DFT results

Al-O bond breaking by aqueous HF/H₃O⁺ etchant in the Al(OH)₂(H₂O)-OSi(OH)₃ cluster model of Al silicate, reactants plus 3 explicit H2O, preformed etchant complex conc. 1 M, incoming group attaches to the metal first / ωB97M-V/SMD//B3LYP-D4 (remark: this method missed its lab check; the metal has fewer neighbors than in many solids, so may react far more easily than its film; the metal may hold too few waters; ωB97M-V's barriers on metals are below measured ones; forms with a further bridge, which can be much lower, were left out) / maximum Gibbs energy rise from the reactants or any minimum to a later transition state at 25 °C: 76.7 kJ mol⁻¹ / common logarithm of the transition-state theory (TST) rate per bond per second with 1 molar pre-associated etchant at 25 °C: -0.6
clean Ge₀.₈₇₅Sn₀.₁₂₅(001)-(2×1) surface of a layer commensurate with the germanium lattice (−1.9% in-plane strain), reaction Si2H6(g) → Si2H5* + H* (dissociative adsorption) at the two atoms of one dimer (bare Ge and bare Ge), slab model with a 2.56 nm² lateral cell / r²SCAN+rVV10 (remark: not checked against measurements; one random arrangement of the alloy) / adsorption energy of the reactant before it reacts (negative values mean binding): -0.53 eV / overall reaction energy, from the separated reactants to the product: -1.74 eV
clean Si(001)-2×1, reaction Si2H6(g) → Si2H5* + H* (dissociative adsorption) at the two atoms of one dimer (bare Ge and bare Ge), 2.36 nm² cell / transition-state theory on RPBE//r²SCAN+rVV10 (remark: r2SCAN+rVV10 missed its lab check on barriers) / log10 r (r in s⁻¹ per free site), from the gas phase at 1 Torr and 400 °C: -3.5 / log10 r (r in s⁻¹ per free site), from the gas phase at 1 Torr and 600 °C: -2.3 / log10 r (r in s⁻¹ per free site), from the gas phase at 1 Torr and 800 °C: -1.5 / log10 r (r in s⁻¹ per free site), from the gas phase at 1 Torr and 1000 °C: -0.9
Si2H6 adsorbed on Ir(111) precovered with 11.6 F per nm², 1.03 nm² cell / rev-vdW-DF2 (remark: this method missed its lab check on clean surfaces; a pose with a barely broken bond is lower; an adsorbate has partly split; an adsorbed state may be short-lived; it may split as it lands) / binding energy to the surface (negative if bound): -3.58 eV
La-doped m-Hf₀.₅Zr₀.₅O₂ (P21/c), 6.25 cat% La, with 1.56% compensating O vacancies, epitaxially strained to the (001) plane of the polar phase at +1% biaxial strain, in its own lowest-energy orientation, single Hf₁₅Zr₁₅La₂O₆₃ SQS / r²SCAN+rVV10 / volume per cation: 35.35 Å3 / σ_∥ (mean in-plane stress, tensile positive): 3.1 GPa
isolated neutral Ge–Au atom pair, lowest state identified, atoms colliding head-on, vs. initial relative kinetic energy / scalar-relativistic PBE0 (remark: not checked against measurements) / classical turning point at 1000 eV: 0.678 Å / classical turning point at 3000 eV: 0.501 Å
the aqueous cleavage of the Nb-N bond of NbO(OH)2-NHNbO(OH)2 (a cluster model of the oxidised surface of a nitride of Nb) by HF2⁻, 3 further explicit waters, etchant at 1 mol/L, a path on which the metal first binds the new group / ωB97M-V/SMD//B3LYP-D4 (remark: this method missed its lab check; no saddle was found, so a constrained structure stands in for it; includes the metal's uptake of water; the metal may hold too few waters; forms with a further bridge, which can be much lower, were left out) / ΔE(TS3, Nb–N cleavage) relative to isolated reactants: -160.5 kJ mol⁻¹
hydroxyl-covered monoclinic HfO₂(1̄11) with OH densities of 2.3 nm⁻² (terminal) and 2.3 nm⁻² (bridging), surface Hf atom (bonded to 6 O, and to N of the adsorbate; 1.8 Å below the adsorbate-free surface's top heavy atom; one of 2 alike) beside reacted Sn(NMe2)4 (turned into C8H25N4Sn (with H from the slab, on Hf and O)), adsorbed at an areal density of 0.76/nm² / PBEsol ΔSCF on r²SCAN+rVV10 geometries (remark: its lab check passed, but had no case like this; its calibration, in a metal, may not carry over; other products may be lower; less sure for a transition metal in a compound) / binding energy E_b of the hafnium 4f7/2 level with respect to the vacuum level of the surface without adsorbates (calibrated to one measured line): 21.09 eV
a-Al₂O₃ (7.2 OH/nm²), Mo(CO)6 adsorbed on a full inhibitor layer of (dimethylamino)trimethylsilane (bound by SiMe3(NMe2) + H* → SiC3H9* + C2H7N; 2.7 per nm²), 1.11 nm² of surface per supercell / optB88-vdW//r²SCAN+rVV10 (remark: not checked against measurements; one patch of a glass that a learned potential made; the slab has a lower form) / adsorption energy for molecular (undissociated) adsorption, negative if favourable: -0.83 eV
added Bi atom in a-Si₃N₄, lowest-energy site per supercell, averaged over supercells / r²SCAN+rVV10 on r²SCAN geometries (remark: not checked against measurements; a learned potential made the glass; the guest binds to a flaw of the glass in some cells) / (2+/3+) triple donor level above the valence band: 0.92 eV / (1+/2+) double donor level above the valence band: 1.09 eV / (1−/1+) transition level above the valence band: 1.94 eV
amorphous multicomponent oxide with In, Ga and Zn cations in a mole ratio of 1:3:2, Zn atom (bonded to 4 O at 1.91 to 2.06 Å), pristine structure from quench run 4 / r2SCAN meta-GGA (remark: such values missed their lab check; a learned potential made the glass) / zinc-67 quadrupolar coupling C_Q: 21.9 MHz / quadrupole asymmetry parameter η: 0.78
C49 TiSi2(001) with a flat, clean surface, (1×1) surface cell / LAK + Boltzmann transport (remark: the same calculation in r2SCAN missed its lab check on pure metals) / degree of diffuse electron scattering, 1 - p (0 when purely specular): 0.239 / surface-scattering contribution to the resistivity–thickness product per surface, thick-film limit, averaged over current directions: 15.87 μΩ cm nm / one surface's contribution to (ρ − ρ_0)d in a thick film with current along [100]: 16.64 μΩ cm nm / one surface's contribution to (ρ − ρ_0)d in a thick film with current along [010]: 15.07 μΩ cm nm / drift-momentum loss fraction 1 − p on electron scattering, as calculated before relaxation (specular = 0): 0.228 / resistivity size-effect coefficient per surface, Δρ × t, thick-film limit, diffuse limit (p = 0): 66.36 μΩ cm nm